Computed values

[DFT (r2SCAN)] low-density non-crystalline InGaZnO4 (mass density 4.75 g/cm³), In atom (bonded to 5 O; 3.50 Å from the defect) at an O vacancy holding one H (charge -1; as H on metal; the missing O was bonded to 1 In and 3 Zn; nearest metals Zn at 1.7 Å, In at 2.0 Å, Zn at 2.3 Å, Zn at 3.1 Å and Zn at 3.2 Å) (remark: such values missed their lab check, which had only other elements; a learned potential made the glass; it may ionize in a larger cell; metals trap two of the electrons, and in HSE06 such forms are almost never as stable as charge +1): QCC C_Q for In-115 = 245 MHz, quadrupolar asymmetry = 0.61